Simulation summary

- tetragonal BaCaTi2O6 (No. 123): SevenNet-l3i5 (machine-learned potential) average volume per atom 12.4 Å3/atom
- InBNP (P-6m2): LDA conduction-band effective mass 0.21 m₀